{"compound": "WP4", "space_group": "C2/c", "method": "DFT (PBEsol)", "density ρ [g cm⁻³]": 6.392, "average nearest-neighbour interatomic distance [Å]": 2.241, "cell length a [Å]": 5.304, "b lattice parameter [Å]": 11.11, "lattice parameter c [Å]": 5.802, "interaxial angle β in the conventional cell [degrees]": 110.8}